Simulation summary

Q: What does r2SCAN give for the (001) surface of In2Al in C2/c (8.9 Å film)?
A: The surface energy is 0.48 J/m².